Computed values

PET-MAD-S 1.6 (machine-learned potential) predicts that AgLaK2I6 (space group P-3m1, trigonal) has a single-crystal elastic constant C11 of 24.00 GPa, a single-crystal elastic constant C12 of 9.86 GPa, a single-crystal elastic constant C13 of 6.67 GPa, a single-crystal elastic constant C33 of 15.76 GPa and a single-crystal elastic constant C44 of -2.90 GPa.
SevenNet-l3i5 (machine-learned potential) gives Ga3AgRh2 (space group P4/mmm, tetragonal) (remark: doubtful: it relaxed to a cell whose proportions differ from the given one's by over 8%) a single-crystal elastic constant C11 of 151.5 GPa, a single-crystal elastic constant C12 of 124.0 GPa, a single-crystal elastic constant C13 of 124.2 GPa, a single-crystal elastic constant C33 of 162.3 GPa and a single-crystal elastic constant C44 of -36.85 GPa.
PET-OMat-S (machine-learned potential) predicts that RuLaGe2 (space group R-3m, rhombohedral) has a single-crystal elastic constant C11 of 178.8 GPa, a single-crystal elastic constant C12 of 107.6 GPa, a single-crystal elastic constant C13 of 67.18 GPa, a single-crystal elastic constant C33 of 128.5 GPa and a single-crystal elastic constant C44 of 53.84 GPa.
PET-OMAD-S (machine-learned potential) gives ZnCaSi2 (space group R-3m, rhombohedral) (remark: doubtful: the cell is unstable against strain in DFT) a single-crystal elastic constant C11 of 75.96 GPa, a single-crystal elastic constant C12 of 101.2 GPa, a single-crystal elastic constant C13 of 12.55 GPa, a single-crystal elastic constant C33 of 120.3 GPa and a single-crystal elastic constant C44 of 4.11 GPa.
PET-MAD-S 1.6 (machine-learned potential) predicts that ordered Rb0.5Na0.5Br (space group P4/nmm, tetragonal) (remark: doubtful: the cell is unstable against strain in DFT) has a single-crystal elastic constant C11 of -115.3 GPa, a single-crystal elastic constant C12 of 151.6 GPa, a single-crystal elastic constant C13 of 4.96 GPa, a single-crystal elastic constant C33 of 25.12 GPa and a single-crystal elastic constant C44 of 2.61 GPa.
SevenNet-l3i5 (machine-learned potential) gives ZnLiGe (space group F-43m, cubic) a single-crystal elastic constant C11 of 35.32 GPa, a single-crystal elastic constant C12 of 44.83 GPa and a single-crystal elastic constant C44 of -115.3 GPa.
EAM (force field) gives Mg2NiCu (space group Fm-3m) a single-crystal elastic constant C11 of 74.62 GPa, a single-crystal elastic constant C12 of 82.81 GPa and a single-crystal elastic constant C44 of 50.46 GPa.
MACE-MPA-0 (machine-learned potential) gives Co2Cu2Ti (space group I4/mmm, tetragonal) (remark: doubtful: the cell is unstable against strain in DFT) a single-crystal elastic constant C11 of 135.8 GPa, a single-crystal elastic constant C12 of 177.4 GPa, a single-crystal elastic constant C13 of 133.3 GPa, a single-crystal elastic constant C33 of 179.2 GPa and a single-crystal elastic constant C44 of 79.73 GPa.
MACE-MPA-0 (machine-learned potential) gives Ta2Ba3O8 (space group R-3m, rhombohedral) a single-crystal elastic constant C11 of 84.93 GPa, a single-crystal elastic constant C12 of 43.50 GPa, a single-crystal elastic constant C13 of 56.52 GPa, a single-crystal elastic constant C33 of 163.3 GPa and a single-crystal elastic constant C44 of -4.30 GPa.
r2SCAN meta-GGA gives GaInNSb (space group R3m, rhombohedral) a single-crystal elastic constant C11 of 62.28 GPa, a single-crystal elastic constant C12 of 37.09 GPa, a single-crystal elastic constant C13 of 31.44 GPa, a single-crystal elastic constant C33 of 55.75 GPa and a single-crystal elastic constant C44 of -2.24 GPa.
MACE-MPA-0 (machine-learned potential) predicts that Zr2Al2O7 (space group Fd-3m, cubic) has a single-crystal elastic constant C11 of 284.7 GPa, a single-crystal elastic constant C12 of 57.36 GPa and a single-crystal elastic constant C44 of -27.24 GPa.
DFT (PBEsol) predicts that KCuGaBO4 (space group I-4) (remark: doubtful: the cell is unstable against strain in DFT) has a single-crystal elastic constant C11 of 196.3 GPa, a single-crystal elastic constant C12 of 140.0 GPa, a single-crystal elastic constant C13 of 92.62 GPa, a single-crystal elastic constant C33 of 124.0 GPa and a single-crystal elastic constant C44 of 63.64 GPa.
HSE06 hybrid DFT predicts that Ga3MgO (space group Pm-3m, cubic) (remark: doubtful: the cell is unstable against strain in DFT) has a single-crystal elastic constant C11 of 41.90 GPa, a single-crystal elastic constant C12 of 65.25 GPa and a single-crystal elastic constant C44 of -16.17 GPa.
DFT (PBEsol) gives GaNaSe2 (space group I-42d, tetragonal) a single-crystal elastic constant C11 of 63.40 GPa, a single-crystal elastic constant C12 of 25.10 GPa, a single-crystal elastic constant C13 of 25.82 GPa, a single-crystal elastic constant C33 of 24.23 GPa, a single-crystal elastic constant C44 of 16.46 GPa and a largest normal-mode wavenumber at the simulation cell's Brillouin-zone center of 253.9 1/cm.
vdW-DF3-opt2 predicts that AlCa2NaS4 (space group I-42m, tetragonal) (remark: doubtful: the cell is unstable against strain in DFT) has a single-crystal elastic constant C11 of 84.07 GPa, a single-crystal elastic constant C12 of 28.91 GPa, a single-crystal elastic constant C13 of 24.52 GPa, a single-crystal elastic constant C33 of 19.49 GPa and a single-crystal elastic constant C44 of 7.58 GPa.
PET-OMat-S (machine-learned potential) gives NiPd3In2 (space group P-3m1) a single-crystal elastic constant C11 of 176.9 GPa, a single-crystal elastic constant C12 of 117.3 GPa, a single-crystal elastic constant C13 of 76.21 GPa, a single-crystal elastic constant C33 of 227.9 GPa and a single-crystal elastic constant C44 of 13.16 GPa.
PET-OMAD-S (machine-learned potential) gives Sr2MgSb2 (space group P-3m1, trigonal) (remark: doubtful: the cell is unstable against strain in DFT) a single-crystal elastic constant C11 of 37.89 GPa, a single-crystal elastic constant C12 of 40.81 GPa, a single-crystal elastic constant C13 of 17.18 GPa, a single-crystal elastic constant C33 of 62.07 GPa and a single-crystal elastic constant C44 of 15.92 GPa.
PET-OMat-S (machine-learned potential) gives sodium indium tungstate (space group P-3m1, trigonal) a single-crystal elastic constant C11 of 92.69 GPa, a single-crystal elastic constant C12 of 53.82 GPa, a single-crystal elastic constant C13 of 21.58 GPa, a single-crystal elastic constant C33 of 44.00 GPa and a single-crystal elastic constant C44 of 1.60 GPa.
MACE-MPA-0 (machine-learned potential) predicts that NbHf2ScO8 (space group I-4, tetragonal) has a single-crystal elastic constant C11 of 373.9 GPa, a single-crystal elastic constant C12 of 133.0 GPa, a single-crystal elastic constant C13 of 79.98 GPa, a single-crystal elastic constant C33 of 292.5 GPa and a single-crystal elastic constant C44 of 16.79 GPa.
MACE-MPA-0 (machine-learned potential) predicts that Hg2Pb4Se5Te (space group P-3m1, trigonal) has a single-crystal elastic constant C11 of 51.55 GPa, a single-crystal elastic constant C12 of 48.87 GPa, a single-crystal elastic constant C13 of 35.48 GPa, a single-crystal elastic constant C33 of 65.06 GPa and a single-crystal elastic constant C44 of -8.70 GPa.
PET-OMat-S (machine-learned potential) predicts that Sn4As7N (space group R3, rhombohedral) (remark: doubtful: the cell is unstable against strain in DFT) has a single-crystal elastic constant C11 of 66.52 GPa, a single-crystal elastic constant C12 of 41.70 GPa, a single-crystal elastic constant C13 of 29.73 GPa, a single-crystal elastic constant C33 of 83.91 GPa and a single-crystal elastic constant C44 of 1.53 GPa.
PET-MAD-S 1.6 (machine-learned potential) gives Ir2CaAs2 (space group I4/mmm, tetragonal) (remark: doubtful: the cell is unstable against strain in DFT) a single-crystal elastic constant C11 of 204.9 GPa, a single-crystal elastic constant C12 of 79.93 GPa, a single-crystal elastic constant C13 of 59.01 GPa, a single-crystal elastic constant C33 of 75.27 GPa and a single-crystal elastic constant C44 of -24.59 GPa.
DFT (PBEsol) predicts that LaCa2Si6 (space group P6/mmm, hexagonal) has a single-crystal elastic constant C11 of 92.27 GPa, a single-crystal elastic constant C12 of 100.4 GPa, a single-crystal elastic constant C13 of 38.67 GPa, a single-crystal elastic constant C33 of 90.26 GPa and a single-crystal elastic constant C44 of 54.81 GPa.
DFT (PBEsol) predicts that Ta2SiC (space group R-3m, rhombohedral) (remark: doubtful: the cell is unstable against strain in DFT) has a single-crystal elastic constant C11 of 287.1 GPa, a single-crystal elastic constant C12 of 167.4 GPa, a single-crystal elastic constant C13 of 185.1 GPa, a single-crystal elastic constant C33 of 275.7 GPa and a single-crystal elastic constant C44 of -42.33 GPa.
PET-OMat-S (machine-learned potential) predicts that ordered In0.5Al0.5Au (space group P4/mmm, tetragonal) (remark: doubtful: the cell is unstable against strain in DFT) has a single-crystal elastic constant C11 of 67.05 GPa, a single-crystal elastic constant C12 of 82.00 GPa, a single-crystal elastic constant C13 of 60.68 GPa, a single-crystal elastic constant C33 of 75.55 GPa and a single-crystal elastic constant C44 of -25.60 GPa.
DFT (PBEsol) predicts that RhMgKH6 (space group F-43m, cubic) (remark: doubtful: the cell is unstable against strain in DFT) has a single-crystal elastic constant C11 of 83.89 GPa, a single-crystal elastic constant C12 of 23.71 GPa and a single-crystal elastic constant C44 of -70.09 GPa.
SevenNet-l3i5 (machine-learned potential) predicts that Sn3AuNi4 (space group P4/mmm, tetragonal) has a single-crystal elastic constant C11 of 130.8 GPa, a single-crystal elastic constant C12 of 99.26 GPa, a single-crystal elastic constant C13 of 109.9 GPa, a single-crystal elastic constant C33 of 133.1 GPa and a single-crystal elastic constant C44 of 13.19 GPa.
DFT (PBEsol) predicts that Zn2NbHf (space group Fm-3m, cubic) (remark: doubtful: the cell is unstable against strain in DFT) has a single-crystal elastic constant C11 of 88.12 GPa, a single-crystal elastic constant C12 of 171.2 GPa and a single-crystal elastic constant C44 of 81.55 GPa.
DFT (PBEsol) predicts that PbNiIrCd (space group F-43m, cubic) (remark: doubtful: the cell is unstable against strain in DFT) has a single-crystal elastic constant C11 of 131.4 GPa, a single-crystal elastic constant C12 of 150.7 GPa and a single-crystal elastic constant C44 of 45.60 GPa.
SevenNet-0 (machine-learned potential) gives Bi2Ba3O5Se (space group P4/mmm, tetragonal) (remark: doubtful: the cell is unstable against strain in DFT) a single-crystal elastic constant C11 of 149.9 GPa, a single-crystal elastic constant C12 of 41.54 GPa, a single-crystal elastic constant C13 of 22.60 GPa, a single-crystal elastic constant C33 of 73.26 GPa and a single-crystal elastic constant C44 of -19.57 GPa.
DFT (PBEsol) gives Sr2In2PAs (space group P-6m2) (remark: doubtful: the cell is unstable against strain in DFT) a single-crystal elastic constant C11 of 39.84 GPa, a single-crystal elastic constant C12 of 62.17 GPa, a single-crystal elastic constant C13 of 24.99 GPa, a single-crystal elastic constant C33 of 43.33 GPa and a single-crystal elastic constant C44 of 15.77 GPa.
PET-OMat-S+D3(BJ) (machine-learned potential) gives SnAl2MgO6 (space group P-3m1, trigonal) a single-crystal elastic constant C11 of 54.05 GPa, a single-crystal elastic constant C12 of 326.5 GPa, a single-crystal elastic constant C13 of 21.38 GPa, a single-crystal elastic constant C33 of 139.9 GPa and a single-crystal elastic constant C44 of -1096 GPa.